Computed values

[PBE] RuPtGeSi in P21: ρ = 10.57 g/cm^3, average nearest-neighbour interatomic distance = 2.369 Å, unit cell dimension a = 4.749 Å, cell length b = 5.094 Å, ∠(a, c) of the conventional cell = 92.23 degrees, ⟨d_NN⟩ (Ru site, 4-fold coordination) = 2.422 Å
[PBEsol] Sr₂LaNbO₆ in Pmm2: ρ = 4.882 g/cm^3, average nearest-neighbour interatomic distance = 2.089 Å, unit cell dimension a = 3.993 Å, cell length b = 7.832 Å, unit-cell parameter c = 5.472 Å, ⟨d_NN⟩ (La site, 5-fold coordination) = 2.304 Å